Calculated properties

formula; symmetry; system; functional; result
monoclinic U2CoS5; No. 15; -; LDA; net magnetization 0.40 μ_B/atom
Cd2HgSe3; P3m1; -; r2SCAN; mean atomic volume 29.2 A^3/atom
YLuZr6Cu4; I4mm; -; HSE06; calculated E_gap 0.00 eV
Fe2PtPd3Ir2; Pmmm; -; PET-OMat-S (machine-learned potential); mean atomic volume 14.4 A^3/atom
Pt2RuAl4; R3m; on the lattice of Ni2RuAl4; HSE06; calculated E_gap 0.00 eV
monoclinic ScIn2SiS2; No. 15; pressure: 1 GPa; PBEsol; electronic density of states near the Fermi level (within about 0.4 eV) 0.280 states/eV per atom
Mg8TiSi3Se16; Pm; -; PBEsol; m_e* 2.32 m_0
Ba3GeS4; P4/mmm; on the lattice of Ba3SnS4; LDA; m_e* 0.27 m_0
tetragonal Si3Ge2Sn; No. 119; -; OFR2; formation enthalpy 0.06 eV per atom
tetragonal MgFeO2; No. 123; -; PBEsol; calculated E_gap 0.00 eV
tetragonal ordered Hf0.25Zr0.25Ti1.5Mn; No. 139; pressure: 5 GPa; CHGNet 0.3.0 (machine-learned potential); mean atomic volume 15.1 A^3/atom
orthorhombic Sr3NbN3; No. 63; -; HSE06; calculated smallest direct gap 1.772 eV